Computed values

[MACE-MPA-0 (machine-learned potential)] (10-11) GaAlO3 surface (space group R-3), 4.1 Å film: E_surf = 1.2 J m⁻²